Computed values

When orthorhombic W$_3$O$_8$ [Cmmm] is calculated with r²SCAN+U+rVV10, the theoretical electronic band gap is 0.00 eV.
We ran r²SCAN+U on orthorhombic ZrCr$_2$NiO$_6$ [Pna2$_1$] and found that its D$_{calc}$ is 5.53 g/cm3 and its formation energy ΔE$_{cp}$ relative to the most competing phases is 125 meV/atom.
We ran r²SCAN on tetragonal TaSiAs [P4/nmm] and found that its D$_{calc}$ is 9.77 g/cm3, its formation energy ΔE$_{cp}$ relative to the most competing phases is -48 meV/atom, its E$_{coh}$ per atom is 5.71 eV atom⁻¹ and its DOS at E$_F$ is 0.24 per eV per atom.
When orthorhombic CrSbO$_4$ [P2$_1$2$_1$2] is calculated with r²SCAN+U, the formation enthalpy is -1.96 eV atom⁻¹.